DFT results

At the DFT (r2SCAN) level, BaCdGa4O8(0001) surface [P-31m, no. 162] shows a γ_surf of 0.99 J/m2.
At the DFT (r2SCAN) level, YAgSb2(113) surface [P4/nmm, no. 129] shows a work function Φ of 4.21 eV.
At the Meep, on r2SCAN with the gap of HSE06 level, Gd4TiO4Se4 [C2/m, no. 12] shows a wire-grid PER at 365 nm of 6.8 dB and a transmission of the wire grid at 365 nm of 85 %.
At the r2SCAN's bands fitted to HSE06's (with spin-orbit coupling) level, Ca2AsI [R-3m, no. 166] (temperature: 600, bands: hse06, doping: 19) shows a band gap E_g used in the calculation (HSE06 including spin–orbit interaction, overlap counted as negative) of 2.15 eV.
At the DFT (r2SCAN) level, TiCrAs2 [Pmma, no. 51] shows a theoretical VBM–CBM gap of 0.00 eV.
At the optB86b-vdW level, PdBr [R-3m, no. 166] shows a theoretical density of 7.04 g cm⁻³, an E_compound − E_competing phases of 32 meV atom⁻¹ and a DOS(E_F) of 0.45 per eV per atom.
At the r2SCAN+rVV10 level, Cs3AgSe2 [R-3c, no. 167] shows a theoretical direct band gap of 2.20 eV.
At the Boltzmann equation in the hybrid HSE06 level, orthorhombic bismuth tantalate shows an off-diagonal share of the lattice thermal conductivity at 300 K in an HSE06 BTE calculation of 16.34 %, a max-to-min anisotropy ratio of the phonon thermal conductivity at 300 K from HSE06 BTE calculations of 1.36, a phonon thermal conductivity κ_ph in the direction where it is lowest, from the Boltzmann equation with HSE06 at 300 K of 3.21 W/(m·K), a mean ratio of phonon linewidth to phonon frequency at 300 K from the Boltzmann equation with HSE06 force constants of 2.69 % and a κ_l,avg (HSE06, T = 300 K) of 3.64 W/(m·K).
According to DFT (r2SCAN), DyFe5B2(130) surface [Immm, no. 71] has a work function Φ of 3.97 eV.
At the DFT (r2SCAN) level, MnFe4SiB2 [I4/mcm, no. 140] shows a formation energy per atom of -0.28 eV atom⁻¹.
At the DFT (r2SCAN) level, strontium aluminate(001) surface [P21/m, no. 11] shows a γ_surf of 1.09 J/m2.
At the r2SCANh level, Mg2HgZn2Se5 [I-4m2, no. 119] shows a net spin moment of 0.00 μ_B/atom.
At the r2SCAN+U level, LaCoTeO6 [P-31c, no. 163] shows a static ε_r of 13.6.
At the r2SCAN, for one domain at 0 K level, ScSbO3 [R3m, no. 160] shows an absolute c-axis piezoelectric strain coefficient d_33 of 4.5 pC/N.
At the DFT (r2SCAN) level, orthorhombic neodymium sesquisulfide shows a bulk modulus B of 80 GPa.
According to r2SCAN+rVV10, Sr4N2Cl5(001) surface [Immm, no. 71] has a γ_surf of 0.40 J/m2.